Compound  Symmetry  Method  Nearest-neighbour bond length d(N–H) [Å]  Nearest-neighbour bond length d(H–F) [Å]  Nearest-neighbour bond length d(Sc–F) [Å]
NH4Sc(NH3)F4  C2  r2SCAN+rVV10  1.01  1.74  1.92